## Si in Fd-3m, Hf on Si's site at the Frank partial of interstitial type, Burgers vector 1/3⟨111⟩, line along ⟨110⟩, fault plane (111), core structure: 5/7 ring, with every atom fourfold, one defect per 15.4 Å of line
r2SCAN results
d_min(Hf–X) in bulk, X = any neighboring atom, charge state 0: 2.58 Å
Löwdin atomic charge on Hf in the bulk (q = 0): 0.87 e
bulk defect relaxation volume (q = 0): 14.7 Å³

## Pd2Al3 in P-3m1, free-standing 3 nm thick (10-10) film, 25 atomic planes, both outermost planes Al, [1-210] transport at 300 K, from projections onto atom-centered spheres
r2SCAN results
fraction of the ballistic conductance carried by layer 7 from the top (Al): 0.9 %
relative contribution of atomic layer 8 from the top (aluminum and palladium) to the ballistic conductance: 6.1 %
relative contribution of atomic layer 9 from the top (aluminum and palladium) to the ballistic conductance: 5.8 %
fraction of the ballistic conductance carried by layer 10 from the top (Al): 0.9 %
relative contribution of atomic layer 11 from the top (aluminum and palladium) to the ballistic conductance: 5.9 %
relative contribution of atomic layer 12 from the top (aluminum and palladium) to the ballistic conductance: 6.2 %

## short-circuited TiN(111)/Al0.67Sc0.33N(0001)/TiN(111) capacitor with a wurtzite film and Ti-terminated electrodes, 8 cation planes thick, ordered alloy with zigzag chains of the rarer cation, rock-salt TiN strained to fit the film, abrupt single-domain model, with Mo in place of the metal of the electrode's first plane at its top interface, polarized away from the top interface, at the interface that the polarization points away from
r²SCAN+rVV10 results
remark: not checked against measurements; the electrode is strained by up to 5.6%; an electrode reconstructed
number of contacts per unit area between film Sc and electrode Mo atoms: 14.5 per nm²
smallest interatomic separation between film-side Sc and electrode-side Mo: 2.71 Å
mean contact distance between the film's scandium and the electrode's molybdenum atoms: 3.19 Å

## Al3Zr in Pm-3m, C–vacancy defect pair (C_i–V_Zr)
r²SCAN + defect scattering theory results
remark: not checked against measurements
dilute-limit defect resistivity per at.%: 19.0 μΩ cm per at.%

## hydroxylated (0001) surface of α-Al2O3 at a bridging OH coverage of 15.3 nm⁻², band of the antisymmetric Al-C stretch of CH3 bonded to Al (mixed with the rock of CH3 bonded to Al; the higher in wavenumber of 2 such; 2 modes per cell) at the reacting site after the step O-SiMe3* + Al2Me6 → O-Al2Me5* + SiMe4 (earlier: SiMe3(NMe2) binds at O-H and loses NMe2 as HNMe2), 1.4 nm² supercell
r²SCAN+rVV10 results
remark: not checked against measurements; the product may have lower forms
IR intensity per cell with the field normal to the surface: 2.5 km/mol

## beta-Si3N4 in P63/m, Si on N's site next to Ti on Si's site, charge +3, spin 1, on the N site with 3 Si at a mean 1.74 Å, about Cs symmetry, nucleus: Si with 3 N at 1.70 to 1.75 Å, 2.71 Å from the atom with the most spin, mean of 2 alike
r²SCAN on HSE06 geometries results
atomic spin population (Voronoi partitioning): 0.059 electrons

## fluorinated (111) surface of cubic bixbyite In2O3, 3.4 F atoms/nm², ligand transfer F* + Al(CH3)3 → CH3* + AlF(CH3)2, which hands CH3 to a top In atom (originally bonded to 3 O and 3 F; already with 2 CH3 in place of as many F; already 2.7 Å from its original site), surface unit cell of 1.78 nm²
r²SCAN+rVV10 results
remark: the reagent may bind far more strongly at the surface's O
zero-point correction to the activation barrier from the adsorbed state: -0.01 eV
zero-point energy correction to the pre-reaction adsorption energy: 0.01 eV

## amorphous In-Ga mixed oxide with a molar In-to-Ga ratio of 2:1, metal with a share of the trapped electrons at an O vacancy holding one H (charge -1; with two electrons trapped on metals)
LAK on r²SCAN geometries results
remark: such values missed their lab check, which had only other elements; a learned potential made the glass; most sites may ionize in a larger cell; some sites aren't minima in HSE06; some sites include a lasting rearrangement of the glass; most sites are probably less stable than at charge +1
mean magnitude of the ¹¹⁵In quadrupolar coupling constant C_Q over 26 sites where that atom is In: 275 MHz
lowest absolute value of C_Q(¹¹⁵In) across 26 sites occupied by indium: 98 MHz
upper end of the range of ¹¹⁵In C_Q magnitudes at 26 indium sites: 446 MHz
site-to-site variation in the absolute ¹¹⁵In quadrupole coupling constant C_Q (1σ, 26 indium sites): 105 MHz
average magnitude of C_Q = e²qQ/h for ¹¹⁵In over the 3 sites with In–O coordination number 3: 331 MHz
¹¹⁵In quadrupole coupling constant magnitude C_Q averaged over the 3 sites where the ¹¹⁵In bonds to 3 O and 1 H: 387 MHz

## reaction NH* + O* → OH* + N* on Si/Ti-terminated C54-TiSi2(131) (axes a < b < c)
r²SCAN+rVV10//rev-vdW-DF2 results
remark: not checked against measurements
reaction energy with each species adsorbed separately: 1.00 eV

## amorphous In-Ga mixed oxide with a molar In-to-Ga ratio of 1:5, O atom (neighbours Ga at 1.82 Å (which has 4 O), Ga at 1.85 Å (4 O), Ga at 1.91 Å (4 O); 2.44 Å from the defect) at an O vacancy (charge +2; the missing O was bonded to 3 Ga; nearest metals Ga at 2.1 Å, Ga at 2.4 Å, Ga at 3.0 Å, Ga at 3.1 Å and Ga at 3.6 Å)
LAK with a full core hole on r²SCAN geometries results
remark: such values missed their lab check; a learned potential made the glass; includes a lasting rearrangement of the glass
O K-edge XAS onset shift vs. the same atom in the defect-free structure: 0.38 eV
O K-edge XANES centroid shift (same atom, with defect minus without): -0.19 eV

## ZnSe, Al on the Zn site (Al_Zn), [defect] = 1×10²⁰ cm⁻³, q = +1, ignoring scattering from mobile carriers
PBEsol (partly with r²SCAN force constants) + T-matrix and Boltzmann transport results
remark: the same calculation in r2SCAN missed its lab check on dopants that give free carriers; the defect's scattering is probably a little low
mean defect-induced phonon scattering rate at 0.5 THz: 0.012 ns⁻¹
mean defect-induced phonon scattering rate at 1 THz: 0.23 ns⁻¹
mean defect-induced phonon scattering rate at 1.5 THz: 3.0 ns⁻¹
mean defect-induced phonon scattering rate at 2 THz: 26 ns⁻¹
mean defect-induced phonon scattering rate at 3 THz: 36 ns⁻¹

## amorphous oxide with a metal composition of In:Ga:Zn = 2:3:1, In atom (neighbours O at 2.10, 2.10, 2.13, 2.21 and 2.33 Å; nearest metal In at 2.99 Å; 1.94 Å from the defect) at an O vacancy with one H 3.0 Å away (charge 0; as H on metal; the missing O was bonded to 2 In, 1 Ga and 1 Zn; the metals nearest to the vacant site are In at 1.9 Å, In at 2.0 Å, In at 2.6 Å, In at 2.9 Å and In at 3.4 Å)
LAK on r²SCAN geometries results
remark: not checked against measurements; a learned potential made the glass; the structure isn't a minimum in HSE06; the isotropic part lacks core polarization; this form is never the stable one in HSE06
¹¹⁵In isotropic hyperfine coupling constant: 889 MHz
principal ¹¹⁵In hyperfine coupling constant of least magnitude: 836 MHz
principal value of A(¹¹⁵In) with the second-largest magnitude: 837 MHz
principal hyperfine parameter Aii of ¹¹⁵In (largest in magnitude): 993 MHz